r2SCAN with HSE06 band edges run on 4H-SiC (P63mc), Al on Si's site, site 2b at 1/3 2/3 0.25 (remark: further charges may be stable) finished: transition level above valence band (0/-1) = 0.24 eV, transition level below conduction band (0/-1) = 2.90 eV; vs lab value: SiC (4H, P63mc): defect level above the valence band 191 meV (for Al, acceptor, hexagonal site, photoluminescence), defect level above the valence band 220 meV (for Al, acceptor, average level)
r2SCAN+rVV10 run on beta-platinum diiodide (100) surface (P21/c), outermost layer I, subsurface Pt, I and I finished: filled surface states above valence top = 0.12 eV, tensile surface stress averaged over directions = 0.0 N/m
DFT-HSE06 run on Ca2Al2Sn2O9 (Pbcn), N on O's site, site 4c at 0 0.47 0.25 finished: transition level above valence band (+1/0) = 1.30 eV, transition level below conduction band (+1/0) = 3.54 eV, transition level above valence band (0/-1) = 2.87 eV, transition level below conduction band (0/-1) = 1.97 eV
DFT-HSE06 run on cubic diamond (carbon), P–vacancy pair finished: binding energy (positive if they attract) (Fermi level at the valence band's top) = 2.73 eV, binding energy (positive if they attract) (Fermi level at mid-gap) = 7.47 eV, binding energy (positive if they attract) (Fermi level at the conduction band's bottom) = 9.12 eV, binding energy (positive if they attract) (between neutral defects) = 8.36 eV
DFT-r2SCAN run on orthorhombic Pt3Ge2 (100) surface (Pnma), outermost layer Pt, subsurface Ge finished: work function = 5.0 eV
DFT-r2SCAN run on SrRu0.5As1.5O6 (P-31m), random alloy finished: mean nearest neighbour distances (Ru–O) = 1.94 Å, mean nearest neighbour distances (As–O) = 1.84 Å
DFT-HSE06 run on tetragonal HfBaN2 (101) surface (P4/nmm), outermost layer Ba, subsurface N, from the bulk band edges finished: electron affinity = 0.7 eV
r2SCAN with HSE06 band edges run on SrCa2O3 (P-3m1), La on Sr's site finished: transition level above valence band (+1/0) = 4.97 eV, transition level below conduction band (+1/0) = 0.03 eV
r2SCAN with HSE06 band edges run on CuHg2BS4 (I-4), Li on Hg's site, site 2c at 0 0.5 0.25, in the growth that favours it most finished: formation energy with Fermi level in mid gap = 0.03 eV
DFT-r2SCAN run on Sr4Ga(CN2)N3 (P21/c), (001) surface, ending in half a plane of Sr over half a plane of Sr, N, 2 N, Sr, SrGaCN, N, N, SrGaCN, Sr, 2 N, N and 2 Sr finished: outer atoms move out from slab middle (Sr) = -0.34 Å
DFT-r2SCAN run on monoclinic LaYS3 (lanthanum yttrium sulfide) (P21/m) finished: energy above hull = 0.0 meV/atom, cohesive energy = 5.86 eV/atom, density = 4.49 g/cm³
r2SCAN+rVV10 with HSE06 band edges run on Na14Mg2Te9 (P-3), Na on Mg's site, in the growth that favours it most (remark: further charges may be stable) finished: formation energy with Fermi level in mid gap = 0.35 eV
DFT-r2SCAN run on L12 SnNi3 (110) surface (Pm-3m), outermost layer NiSn, subsurface 2 Ni finished: work function = 4.4 eV
DFT-r2SCAN run on alpha-magnesium diphosphate (110) surface, outermost layer O, subsurface 3 O, from the bulk band edges finished: ionization energy = 7.5 eV
r2SCAN with HSE06 band edges run on monoclinic Ga2BaSi2O8 (C2/c), Mg substituting for Ga, site 8f at 0.13 0.43 0.89, in the growth that favours it most (remark: further charges may be stable) finished: formation energy with Fermi level at valence band top (charge 0) = 1.64 eV, formation energy with Fermi level at valence band top (charge -1) = 3.69 eV
r2SCAN+rVV10 run on erniggliite (SnTl2As2S6), (10-11) facet, outermost layer S, subsurface Tl finished: filled surface states above valence top = 0.14 eV, tensile surface stress averaged over directions = 0.6 N/m